DFT results

Cs4Re6S13 (C2/c), gap: own, wavelength: 2000, pitch: 900, height: 1000
functional: r²SCAN+rVV10, with independent particles
index of refraction of the film at 2000 nm: 2.84
optical constant k of the film at 2000 nm: 0.00